transition-state theory on PBEsol with r2SCAN+rVV10's prefactor predicts that a single Mo adatom on the W(110) surface whose outermost layer is one-quarter Ag (remark: not checked against measurements; the added element's arrangement is assumed; the prefactor is assumed, and may be tenfold off) has a per-path rate constant for adatom exchange with a surface atom at 25 °C of 5e-17 s⁻¹, a per-path rate constant for adatom exchange with a surface atom at 100 °C of 3.6e-11 s⁻¹, a per-path rate constant for adatom exchange with a surface atom at 250 °C of 0.00017 s⁻¹ and a per-path rate constant for adatom exchange with a surface atom at 400 °C of 0.86 s⁻¹.
transition-state theory on r2SCAN+rVV10 with PBEsol's prefactor gives a lone Ni adatom on a single pseudomorphic Ni layer supported on Cu(100) (remark: not checked against measurements; the added element's arrangement is assumed; the prefactor is assumed, and may be tenfold off) a per-path rate constant for adatom exchange with a surface atom at 25 °C of 90 s⁻¹, a per-path rate constant for adatom exchange with a surface atom at 100 °C of 13000 s⁻¹, a per-path rate constant for adatom exchange with a surface atom at 250 °C of 3.6e+06 s⁻¹ and a per-path rate constant for adatom exchange with a surface atom at 400 °C of 8.1e+07 s⁻¹.